DFT results

* nickel copper zinc germanide Ni$_{2}$Cu$_{2}$Zn$_{3}$Ge (Pn$\bar{3}$m): r2SCAN+rVV10 rigidity modulus 44 GPa, elastic modulus (E) 122 GPa
* potassium platinum vanadium oxide KPtVO$_{4}$ (P4$_{2}$/mnm): r2SCAN+rVV10 total magnetic moment per atom 0.00 μ_B/atom
* TiTa2N3 (P63/mmc), (10-10) surface: r2SCAN surface energy 2.32 J m-2
* SbClF$_{2}$ (Ama2): r2SCAN atomic volume 21.9 Å^3/atom